First-principles data

According to DD-PBE0 on HSE06 geometries, the complex formed by Fe substituting for Ga and O substituting for N in wurtzite GaN [P6₃mc, no. 186] (charge +1, spin 5/2, about Cs symmetry, nucleus: Ga with 4 N at 1.94 to 1.95 Å, 3.2 Å from the atom with the most spin, mean of 2 alike) has a ⁶⁹Ga quadrupole coupling constant of -4.39 MHz and a N↑ − N↓ in the atom's Voronoi cell of 0.012 electrons.

At the PBEsol on HSE06 geometries level, the complex formed by Fe substituting for Ga and In substituting for Ga in β-Ga₂O₃ (charge +1, spin 2, on the Ga site with 6 O at a mean 2.00 Å and the Ga site with 6 O at a mean 2.00 Å, about C1 symmetry, nucleus: Ga with 4 O at 1.82 to 1.89 Å, 3.39 Å from the atom with the most spin) (remark: the ground state is unsure) shows a ⁶⁹Ga quadrupole coupling constant of 22.4 MHz and a N↑ − N↓ in the atom's Voronoi cell of 0.007 electrons.